DFT results

hexagonal MoS4W (P-6m2), sulfur vacancy, on the 2g position, fractional coordinates 0, 0, 0.38 by DD-RSH-CAM → (0/-) CTL above the VBM 0.91 eV, (0/-) CTL below the CBM 0.52 eV
monoclinic N2O3Ti3 (Cm), fluorine substitutional on oxygen, on the 2a site, fractional coordinates 0.91, 0, 0.56 by r2SCAN with HSE06 band edges → (+/0) CTL above the VBM 2.96 eV, (+/0) CTL below the CBM 0.01 eV
Ruddlesden–Popper O7Sr3Ti2 (I4/mmm), vanadium substitutional on titanium by r2SCAN with HSE06 band edges → (+/0) CTL above the VBM 2.28 eV, (+/0) CTL below the CBM 1.15 eV, (0/-) CTL above the VBM 2.94 eV, (0/-) CTL below the CBM 0.49 eV
quartz-type GeO2, sulfur substitutional on oxygen by HSE (remark: the host may rearrange around S_O(+2)) → (2+/+) CTL above the VBM 1.25 eV, (2+/+) CTL below the CBM 4.21 eV
tetragonal P2S8Zn3 (P-4n2), aluminum substitutional on zinc, site multiplicity 4, Wyckoff letter h, frac. coords 0 0.5 0.02 by HSE → (+/-) CTL above the VBM 2.42 eV, (+/-) CTL below the CBM 1.03 eV, (-/2-) CTL above the VBM 3.19 eV, (-/2-) CTL below the CBM 0.27 eV, (2-/3-) CTL above the VBM 3.43 eV, (2-/3-) CTL below the CBM 0.02 eV
monoclinic AsIrSb (P21/c), sulfur substitutional on arsenic by r2SCAN with HSE06 band edges (remark: further charges may be stable) → (+/-) CTL above the VBM 0.94 eV, (+/-) CTL below the CBM 0.33 eV
2H-CSi (P63mc), lithium interstitial by HSE → (+/0) CTL above the VBM 3.11 eV, (+/0) CTL below the CBM 0.05 eV
orthorhombic AsO5Sb (P212121), silicon substitutional on antimony by HSE → (+/0) CTL above the VBM 1.18 eV, (+/0) CTL below the CBM 2.79 eV, (0/-) CTL above the VBM 1.63 eV, (0/-) CTL below the CBM 2.34 eV
BaSr2F6 (I4/mmm), Li on Sr's site by r2SCAN with HSE06 band edges (remark: further charges may be stable) → (0/-) CTL above the VBM 2.75 eV, (0/-) CTL below the CBM 5.91 eV
rhombohedral BaF6Ti (R-3m), aluminum substitutional on titanium by r2SCAN with HSE06 band edges (remark: further charges may be stable) → (0/-) CTL above the VBM 2.80 eV, (0/-) CTL below the CBM 3.91 eV
monoclinic CdPSb (C2), selenium substitutional on phosphorus by HSE → (+/0) CTL above the VBM 0.71 eV, (+/0) CTL below the CBM 0.00 eV
zinc-blende InP (F-43m), C on P's site next to Mg on In's site by r²SCAN → (-/2-) CTL above the VBM 0.25 eV
monoclinic LaSe2 (P21/c), iodine substitutional on selenium, Wyckoff 4e, x = 0.5, y = 0.68, z = 0.38 by HSE (remark: further charges may be stable) → (+/0) CTL above the VBM 0.68 eV, (+/0) CTL below the CBM 0.00 eV
monoclinic Ag3F7Hf (Cm), oxygen substitutional on fluorine, 4b position, fractional coordinates 0.36, 0.19, 0.86 by HSE → (+/0) CTL above the VBM 0.73 eV, (+/0) CTL below the CBM 2.76 eV, (0/-) CTL above the VBM 1.65 eV, (0/-) CTL below the CBM 1.85 eV
α-Al2O3 (R-3c), Hf on Al's site next to Mg on Al's site by HSE → (+/0) CTL above the VBM 0.37 eV, (+/0) CTL below the CBM 7.74 eV, (0/-) CTL above the VBM 7.22 eV, (0/-) CTL below the CBM 0.89 eV, (-/2-) CTL above the VBM 7.71 eV, (-/2-) CTL below the CBM 0.40 eV
rock salt SeSr, neodymium substitutional on strontium by HSE (remark: further charges may be stable; 4f levels left out) → (+/0) CTL above the VBM 3.00 eV, (+/0) CTL below the CBM 0.07 eV
A-type La2O3, defect pair of a germanium substitutional on lanthanum and a nitrogen substitutional on oxygen by PBE0 (remark: Ge_La–N_O(+8) may not be converged; Ge_La–N_O(+6) may not be converged) → (8+/6+) CTL above the VBM 0.76 eV
monoclinic O3SeSr (P21/c), lithium substitutional on strontium by r2SCAN+rVV10 with HSE06 band edges (remark: further charges may be stable) → (0/-) CTL above the VBM 1.33 eV, (0/-) CTL below the CBM 4.56 eV
rhombohedral CdGaSSb (R3m), sulfur antisite on the antimony site by HSE → (+/0) CTL above the VBM 0.90 eV, (+/0) CTL below the CBM 0.01 eV
Hg3Se2Cl2 (I213), F on Se's site by r2SCAN+rVV10 with HSE06 band edges → (+/-) CTL above the VBM 2.00 eV, (+/-) CTL below the CBM 0.89 eV
orthorhombic O12P2WZr2, niobium substitutional on zirconium by HSE → (+/0) CTL above the VBM 3.54 eV, (+/0) CTL below the CBM 1.74 eV
cubic Al3InSb4 (P-43m), aluminum vacancy by HSE → (2-/3-) CTL above the VBM 0.88 eV, (2-/3-) CTL below the CBM 0.62 eV
beta-Ga2Se3, gallium antisite on the selenium site, on the 4a site, fractional coordinates 0.13, 0.41, 0.36 by HSE (remark: further charges may be stable) → (3+/+) CTL above the VBM 0.24 eV, (3+/+) CTL below the CBM 1.87 eV, (+/0) CTL above the VBM 1.45 eV, (+/0) CTL below the CBM 0.66 eV, (0/-) CTL above the VBM 1.51 eV, (0/-) CTL below the CBM 0.59 eV
CdZn4Se5 (I-4m2), Se vacancy, site 4f at 0 0.5 0.06 by HSE (remark: further charges may be stable) → (2+/0) CTL above the VBM 0.98 eV, (2+/0) CTL below the CBM 1.13 eV
cubic GeMg6O8 (Fm-3m), oxygen self-interstitial by HSE → (2+/+) CTL above the VBM 0.85 eV, (2+/+) CTL below the CBM 5.33 eV, (+/0) CTL above the VBM 1.37 eV, (+/0) CTL below the CBM 4.81 eV, (0/-) CTL above the VBM 4.60 eV, (0/-) CTL below the CBM 1.58 eV
cubic C3Sc4 (I-43d), hafnium substitutional on scandium by r2SCAN with HSE06 band edges (remark: further charges may be stable) → (+/0) CTL above the VBM 1.01 eV, (+/0) CTL below the CBM 0.00 eV
BaSnF6 (R-3), interstitial F by r2SCAN with HSE06 band edges → (+/0) CTL above the VBM 1.70 eV, (+/0) CTL below the CBM 6.15 eV, (0/-) CTL above the VBM 2.89 eV, (0/-) CTL below the CBM 4.95 eV
orthorhombic AgSe2Tm (P212121), selenium vacancy, on the 4a site, fractional coordinates 0.23, 0.58, 0.73 by r2SCAN with HSE06 band edges (remark: further charges may be stable; 4f levels left out) → (2+/0) CTL above the VBM 0.58 eV, (2+/0) CTL below the CBM 1.47 eV
diamond cubic Si, defect pair of a substitutional antimony atom and a chlorine interstitial by HSE (remark: Sb_Si–Cl_i(+2) is lower with its parts further apart) → (2+/0) CTL above the VBM 0.63 eV, (2+/0) CTL below the CBM 0.51 eV
Si2(CN2)N2 (Aea2), Zr on C's site by HSE → (2+/+) CTL above the VBM 0.54 eV, (2+/+) CTL below the CBM 5.26 eV, (+/0) CTL above the VBM 1.80 eV, (+/0) CTL below the CBM 3.99 eV
monoclinic Ba5SnTe6 (C2/m), tellurium vacancy, Wyckoff site 4i, x = 0.26, y = 0, z = 0.74 by DD-RSH-CAM (remark: further charges may be stable) → (2+/+) CTL above the VBM 1.80 eV, (2+/+) CTL below the CBM 0.75 eV, (+/0) CTL above the VBM 2.01 eV, (+/0) CTL below the CBM 0.54 eV
tetragonal ErO4P, fluorine substitutional on oxygen by HSE (remark: 4f levels left out) → (+/-) CTL above the VBM 4.78 eV, (+/-) CTL below the CBM 3.31 eV